## HgAg2I4 (P-42m), Hg self-interstitial
HSE results
remark: further charges may be stable
transition level (+2/0) above E_v: 1.16 eV
transition level (+2/0) below E_c: 0.87 eV

## Ru2Ho3Ge3(010) surface (Cmcm), 2 Ho termination above 2 Ge
r²SCAN results
WF: 3.01 eV

## NaUP3O11 (P21/c), (010) surface, ending in NaO over 2 O
r²SCAN results
outward relaxation of surface O atoms relative to the slab center: -0.08 Å
outward relaxation of surface Na atoms relative to the slab center: -0.42 Å

## GaMg2PN4(010) surface (Pmn2_1), 2 Mg termination above 2 N
r²SCAN results
surface energy γ: 1.57 J m⁻²